* [As(HPO4)(OH)4]− in water, trigonal bipyramidal, singlet, ligand bound by 1 phosphoryl O, protonated at phosphoryl O; ligand, in any protonation state: phosphate: ωB97M-V/SMD//B3LYP-D4 with no outer waters Wiberg bond order from As to the ligand's phosphoryl O 0.54, min. As–O(hydroxo) Wiberg bond order (WBO) 0.67, largest As–hydroxide Wiberg bond order 0.82